Calculated properties

| crystal | case | functional | remark | quantum zero-point correction to the diffusion activation energy [eV] |
|---|---|---|---|---|
| additional Ar atom in a-WN | averaged over the simulated samples | r²SCAN | not checked against measurements; a most stable site has a host atom moved to another place, and a lower one may have been missed; leaves out a cell with no converged saddle; a learned potential made the glass | 0.01 |
| an extra C atom in amorphous Ti35Si22N43 | mean over cells | r²SCAN | not checked against measurements; a most stable site has a host atom moved to another place, and a lower one may have been missed; a site's energy may be too low, if the glass itself settled; a cell of the glass isn't fully settled; the settled glass's own saddles weren't calculated, which makes the barrier unsure; a learned potential made the glass | -0.03 |